DFT results

formula  space group  theory  V/N [Å³ per atom]
Mg4NAsCl2  I-4m2  PET-OMAD-S (machine-learned potential)  17.6